r2SCAN+rVV10 gives SrPb$_{4}$Te$_{5}$ (I4/mmm, #139) a ΔH$_{f}$ of -0.8 eV per atom.
r2SCAN+U predicts that VSbO$_{3}$ (Pnma, #62) has a ΔH$_{f}$ of -1.8 eV per atom.
r²SCAN gives Cs3Pd3Tl4 (P3m1) a ΔH$_{f}$ of -0.2 eV per atom.
r²SCAN predicts that CeMgOsSi (P4/nmm) has a ΔH$_{f}$ of -0.4 eV per atom.
r2SCAN+U predicts that Ra$_{2}$VSi$_{2}$O$_{7}$Cl (P4bm, #100) has a ΔH$_{f}$ of -3.1 eV per atom.
PBEsol predicts that Na3BO3 (P-1) has a ΔH$_{f}$ of -2.0 eV per atom.
r2SCAN+rVV10 predicts that BaSrAgSb (F-43m, #216) has a ΔH$_{f}$ of -0.8 eV per atom.
r²SCAN predicts that Li$_{2}$Mg$_{2}$GeO$_{5}$ (Cmc2$_{1}$, #36) has a ΔH$_{f}$ of -2.4 eV per atom.